Zr3SOSe3Te (No. 8) by MS-B86bl (remark: doubtful: it includes the strain energy of another functional's geometry) => energy of mixing from Zr3S2Se3Te and Zr3O2Se3Te in the Cm structure -3.983 meV/atom